Simulation summary

Crystal & Symmetry & System & Theory & Remark & Result \\
\hline
hydroxylated wurtzite ZnO(0001), with 5.6 bridging OH per nm² & - & C atom (bonded to 3 H and C) of intact adsorbed EtSH, coverage 0.92 per nm² & PBEsol ΔSCF on r2SCAN+rVV10 geometries & not checked against measurements; the slab has an unscreened polarization field; at best metastable, as a reacted form is lower; a bond of the surface opens & C 1s CLS (reference: C bonded to 3 H and C in gas-phase C2H5SH) -2.06 eV \\
germanium & Fd-3m & ordered substitutional alloy with In occupying 1/16 of the Ge sites, Ge15In (F-43m), uncharged cell & RPBE & - & average lattice parameter a referred to the host unit cell 5.880 angstrom \\
interstitial O near the interface of HfO2 on GaN(0001) & - & 5.4 Å into the GaN from interface 2, the N face, (000-1), of GaN against HfO2, bonded to 4 Ga at charge +2, bonded to 2 Ga + 1 N at charge 0, Fermi level at the VBM of GaN, against O2 molecules & DFT-r2SCAN & one site in one model; not checked against measurements & formation energy, charge state 0 1.59 eV \\
gas-phase ligand exchange Ni(Me-amd)2 + AlH3 → NiH(Me-amd) + AlH2(Me-amd) & - & Me-amd: N,N'-dimethylacetamidinate & ωB97X-D3(BJ) & - & TS entropy for step 2 of 2 at 298 K and 1 bar relative to the separated reactants, triplet path -147.2 J/(mol K); change in zero-point energy from the separated reactants to the transition state of step 2 in the 2-step triplet path 12.1 kJ/mol \\
reaction Ti(N(CH3)2)2(Cp)* → Ti(N(CH3)2)2* + (Cp)* on Si/Ti-terminated C54-TiSi2(131) (axes a < b < c) & - & - & rev-vdW-DF2 & this method missed its lab check & ETS − EIS, with the adsorbed reactant as initial state 1.91 eV \\
gallium zinc oxide (amorphous, 1 Ga per 2 Zn) & - & O atom (bonded to 3 Zn; 3.16 Å from the defect) at an O vacancy (charge 0; the missing O was bonded to 1 Ga and 3 Zn; nearest metals Zn at 1.5 Å, Ga at 1.7 Å, Zn at 2.2 Å, Zn at 2.2 Å and Zn at 3.3 Å) & LAK on r2SCAN geometries & such values missed their lab check; a learned potential made the glass & electric quadrupole coupling constant C_Q of the O-17 nucleus 4.69 MHz \\
Zn2SnO4 (P4122) with Ta on 6.25% of the Zn sites (1.5×10²¹ cm⁻³) & - & periodic array of neutral dopants, site beside 6 O, at the undoped r2SCAN lattice, site symmetry 1, no spin-orbit coupling & DFT-r2SCAN & not checked against measurements; its carriers are neither clearly free nor bound & average energy above EV of the second-lowest majority-spin Ta d-derived level in the CB 4.79 eV; bottom of the second-lowest majority-spin tantalum d level in the conduction band above the valence band edge 4.33 eV; upper edge of the second-lowest majority-spin tantalum d level in the conduction band above the valence-band maximum 5.43 eV; tantalum (Ta) d level filling, second-lowest majority-spin level in the conduction band 0.0 %; Ta character of the second-lowest majority-spin Ta d resonance in the conduction band 48 % \\
the reaction SiH3Cl* → SiH3* + Cl* on Si-terminated MnP-type RhSi(011) (axes b < a < c) precovered with 4.4 CH2CHCH2 per nm² & - & 1.58 nm² cell & harmonic transition-state theory on rev-vdW-DF2 & this method missed its lab check on clean surfaces' barriers; the layer rearranges into a higher form than its reference, and a lower one may exist; the path may rise further; only an estimate, as no saddle converged & log10(k_rev/s⁻¹) at 300 °C, per site at unit coverages -0.4; base-10 logarithm of the reaction probability per incident gas molecule at 300 °C, if not blocked by the layer -12.4 \\
bare a-Al2O3 surface & - & C atom (bonded to 3 H and C; one of 2 alike) of intact adsorbed ZnEt2, adsorbate coverage of 0.90 per nm² & PBEsol ΔSCF on r2SCAN+rVV10 geometries & not checked against measurements; one small patch, and a learned potential made the glass; at best metastable, as a reacted form is lower; a bond of the surface opens & carbon 1s binding-energy shift relative to gas-phase Zn(C2H5)2 C bonded to 3 H and C -0.70 eV \\
zinc-blende gallium arsenide & - & O_As–Se_As complex, charge +1, spin 1/2, about Cs symmetry, nucleus: As with 4 Ga at 2.44 to 2.46 Å, 2.46 Å from the atom with the most spin, mean of 2 alike & r2SCAN on HSE06 geometries & this charge is never the stable one & CQ(⁷⁵As) 27.0 MHz; spin-up minus spin-down electron count in the atom's Voronoi cell 0.083 electrons \\
reaction Rh(acac)(cod)* → Rh(cyclo[CH2CH2CHCHCH2CHCHCH])(acac)* + H* on Rh(111) precovered with 7.6 O per nm² & - & 1.57 nm² cell, acac: acetylacetonate, cod: 1,5-cyclooctadiene & optB88-vdW//rev-vdW-DF2 & the same calculation in rev-vdW-DF2 missed its lab check on clean surfaces' barriers; the layer rearranges into a higher form than its reference, and a lower one may exist; the layer has a lower arrangement that the search missed; the search may have missed a lower arrangement of the layer & ETS − EIS, with the adsorbed reactant as initial state 1.76 eV \\
AlH(N(CH3)3) adsorbed on Al/Cu-terminated θ-CuAl2(101) & - & - & rev-vdW-DF2 & this method missed its lab check & energy of formation from Al(s), CH4(g), NH3(g) and H2(g) 1.42 eV \\
the reaction Cu(P(CH3)3)(acac)* → Cu(P(CH3)3)* + acac* on Al/Cu-terminated η2-CuAl(001) (axes b < c < a) & - & acac: acetylacetonate & harmonic transition-state theory on rev-vdW-DF2 & this method missed its lab check on barriers & log10 kf(200 °C) in s⁻¹ 9.2; log10 kf(300 °C) in s⁻¹ 9.8; log10 kf(400 °C) in s⁻¹ 10.2; log10(k_rev/s⁻¹) at 300 °C, per site at unit coverages 4.4; log10 of the fraction of gas-phase collisions with the surface that lead to reaction at 300 °C 0.0 \\
low-cristobalite SiO2(101) with 4.9 single silanol groups per square nanometre & - & reaction O-Sb(OEt)2* + H2S → O-Sb(OEt)(SH)* + EtOH (co-reactant's ligand exchange; following O-H* + Sb(OEt)3 → O-Sb(OEt)2* + EtOH; the grafted Sb is bonded to one O of the surface), periodic surface cell, 1.63 nm² & r2SCAN+rVV10 & - & d(H–O) at the TS (bond formed) 1.13 angstrom; d(Sb–S) at the TS (bond formed) 3.34 angstrom; transition-state interatomic distance of the S–H bond broken in the reaction 1.74 angstrom; transition-state interatomic distance of the Sb–O bond broken in the reaction 2.09 angstrom; lower bound on the imaginary vibrational wavenumber of the transition state 76 1/cm \\
AlH3(N(CH3)3) adsorbed on Pt(111) & - & - & rev-vdW-DF2 & - & zero-point energy change on adsorption (ΔZPE) -0.07 eV; total net Bader charge summed over the adsorbate atoms 0.12 e; ΔΦ upon adsorption (1 adsorbate per 1.29 nm²) 0.56 eV; highest harmonic vibrational frequency of the adsorbate 3058 1/cm \\
reaction Ni(CH2CHCH2)(Cp)* → Ni(CH2CHCH2)* + (Cp)* on Ni-terminated δ-Ni2Si(100) (axes b < a < c) precovered with 2.9 N(CH3)2 per nm² & - & cell cross-section 1.05 nm^2 & RPBE//rev-vdW-DF2 & the barrier may be too high, as the path starts above the reactants' lowest state; the layer rearranges into a higher form than its reference, and a lower one may exist & ETS relative to the gas-phase reactant 2.36 eV \\
third intermediate in the aqueous cleavage of the Ge-O bond of Ge(GeH3)(OH)2-OGeH3 (a cluster model of germanium's native oxide) by HF & - & 3 further explicit waters, etchant at 1 mol/L, associative path; at this point: adduct & B3LYP-D4/C-PCM & - & d(Ge–O) for the bond to the leaving group 2.085 angstrom; new-bond length d(Ge–F) 1.891 angstrom; bond angle between the newly attached and departing groups 173 degrees \\
vacuum-separated HfO2 (010) slab containing 6 cation planes and constructed from the antipolar orthorhombic structure (space group Pbca) & - & indices based on a 10.0 × 5.2 × 5.0 Å unit cell, F substituted for 2 O per 50 Å² on each face, 2 F per O removed & one-shot HSE06 on r2SCAN+rVV10 orbitals and geometries & not checked against measurements; the k-mesh can miss a band edge & average bulk-based EA of the two surfaces 2.95 eV \\
platinum dialuminide & Fm-3m & vacancy-mediated germanium diffusion, Al-site substitutional–vacancy pair, vacancy also on the Al site & DFT-r2SCAN & not checked against measurements; activation energies built on it missed their lab check & migration barrier in all three dimensions 1.30 eV; highest saddle-point energy for solute jumps, relative to the most stable solute–vacancy pair 1.30 eV \\
splitting of surface-bound SiCl4 into adsorbed SiCl3 and one chlorine adatom on the silicon-terminated (110) face of Mo3Si precovered with 16.3 oxygen atoms per square nanometer & - & cell cross-section 1.35 nm^2 & optB88-vdW//rev-vdW-DF2 & the same calculation in rev-vdW-DF2 missed its lab check on clean surfaces' barriers; the surface itself rearranges; the layer rearranges into a lower form than its reference; the barrier may be too high, as the path starts above the reactants' lowest state; counts from the reactant's rearranged layer; the top may be too high, as its layer is in a higher form than the reactant's; the search may have missed a lower arrangement of the layer; may include a further rebuilding of the surface; the barrier may be too low, as DFT didn't follow the whole path; a lower path may have been missed & ETS − EIS, with the adsorbed reactant as initial state 1.53 eV \\
amorphous InGaZnO4 surface model (OH coverage = 6.9 nm⁻²) & - & band of the O-H stretch of hydrogen-bonded OH bonded to two Zn (one mode per cell) at the reacting site before the step O-H* + O-AlCl2* → (O)2AlCl* + HCl (earlier: AlCl3 monomer binds at O-H and loses Cl as HCl), supercell cross-section 1.2 nm² & r2SCAN+rVV10 & one small patch, and a learned potential made the glass; other bonds also changed, which the equation doesn't show & average length of the bonds undergoing the stretching vibration 0.971 angstrom; Cartesian harmonic force constant k coupling the two atoms along their bond 45.7 eV/Å²; d(H···O) 2.17 angstrom \\
O3 adsorbed on Ru(10-15) precovered with 2,3-dimethylbutadiene at 1.2 molecules per nm² & - & 1.69 nm² cell, dmbd: 2,3-dimethylbutadiene & optB88-vdW//rev-vdW-DF2 & the same calculation in rev-vdW-DF2 missed its lab check on clean surfaces; includes a transfer of charge that depends on the cell, and is probably overstated; an adsorbed state may be short-lived; only a state on top of the layer, and a chemisorbed one may have been missed; it may split as it lands & binding energy to the surface (negative if bound) -0.80 eV \\
iridium monosilicide & Pnma & Co_Si center & PBEsol on r2SCAN geometries & not checked against measurements & Co impurity formation energy, referenced to bulk Co and bulk Si 3.13 eV \\
gas-phase dissociative electron attachment e⁻ + AlMe2(NC4H8) → AlMe(NC4H8) + CH3⁻ & - & ligand: pyrrolidino & CCSD(T)//ωB97X-D3(BJ) & not checked against measurements & minimum energy thermochemically required for the reaction at 0 K 3.52 eV \\
aqueous etching reaction in which HF acts with HCl to split the Si–N bond of Si(OH)2F-NHSiH3 (a model cluster for Si3N4) & - & 1 M pre-complexed etchant, +3 explicit H2O, associative route & r2SCAN-D4/SMD//B3LYP-D4 & this method missed its lab check; the change with temperature is unreliable; ωB97M-V's Si-N barriers are far below those from measured etch rates & log10 of the Eyring rate constant per bond (s⁻¹) at 80 °C and 1 M preassociated etchant 7.0 \\
Hf site occupied by Si in a stack of amorphous HfO2 between two TiN(001) contacts & - & amorphous HfO2, interface 1, 3.1 Å off the electrode outer plane, bonded (1N, 5O), density 8.6×10¹³ cm⁻² & DFT-PBEsol & one site in one model; the defect moves or rebonds away from this site; includes a wider rearrangement of the stack; only its sign was checked against measurements & change in electron barrier height, ΔΦB,n (positive = higher EWF) -0.09 eV \\
wurtzite gallium nitride & - & Ir_i center, charge state -1 & DFT-r2SCAN & - & Bader charge on a single Ga atom at 3.0 Å from the defect centre 1.61 e; average partial charge from Bader analysis of 2 nitrogen atoms 3.3 Å away from the defect center -1.60 e; Bader charge on a single N atom at 3.4 Å from the defect centre -1.61 e; average partial charge from Bader analysis of 2 nitrogen atoms 3.5 Å away from the defect center -1.61 e; average partial charge from Bader analysis of 2 gallium atoms 3.6 Å away from the defect center 1.60 e \\
zinc-blende indium arsenide & F-43m & Sb_In center, charge state +2 & PBEsol (partly with r2SCAN force constants) + T-matrix & not checked against measurements; the defect's scattering is probably a little low; a charged defect's resonance can depend on the cell's size; the host's gap nearly or wholly closes in this functional & lowest resonance frequency in phonon scattering from the phase shifts, including broad resonances 2.2 THz \\
amorphous In-Zn oxide (In:Zn = 1:2) & - & O atom (bonded to 3 In and 1 Zn; 3.41 Å from the defect) at an O vacancy (charge +2; the missing O was bonded to 2 In and 2 Zn; nearest metals Zn at 2.2 Å, Zn at 2.7 Å, In at 2.8 Å, In at 3.0 Å and Zn at 3.1 Å) & HSE06 on r2SCAN geometries & such values missed their lab check; a learned potential made the glass & electric quadrupole coupling constant C_Q of the O-17 nucleus 2.39 MHz \\
monoclinic zirconium dioxide & - & Nb_Zr–Y_Zr complex, charge -1, spin 1/2, about C1 symmetry, nucleus: Zr with 7 O at 2.05 to 2.28 Å, 3.42 Å from the atom with the most spin & DD-PBE0 on HSE06 geometries & - & spin-up minus spin-down electron count in the atom's Voronoi cell 0.008 electrons \\
Cl/Si(100)-(2×1) (1 ML, one Cl per dimer atom) & - & S atom (in Cl2S, which has no bond to the surface; bonded to 2 Cl) of reacted SOCl2 (split into Cl2S (with no bond to the surface) and O (on Si)), adsorbate coverage of 0.85 per nm² & r2SCAN ΔSCF on r2SCAN+rVV10 geometries & not checked against measurements; other products may be lower; less sure, as electrons probably drifted into a level that the hole pulls down & ΔBE(S 2p3/2) vs. S bonded to O and 2 Cl in SOCl2(g) -4.14 eV; final-state effect on the S 2p3/2 BE shift, referenced to S bonded to O and 2 Cl in the gas-phase SOCl2 molecule -1.50 eV \\
amorphous In-Ga-Zn-O (In:Ga:Zn = 2:1:1) & - & O atom (bonded to 3 In and 1 Ga; 2.92 Å from the defect) at interstitial H (charge -1; as H on metal; nearest metals In at 1.8 Å, Ga at 1.9 Å, Ga at 2.7 Å, Ga at 3.2 Å and In at 3.2 Å) & DFT-r2SCAN & not checked against measurements; a learned potential made the glass; the structure isn't a minimum in HSE06; usually not the lowest form at this charge; includes a lasting rearrangement of the glass; without the cell's charged background, about 0.2 eV higher per unit of positive charge; with the core hole its sign may differ & O 1s binding energy shift in the initial-state approximation, relative to the O mean in the pristine film 0.87 eV; O 1s binding energy shift without final-state effects, relative to the same atom in the absence of the defect -0.22 eV \\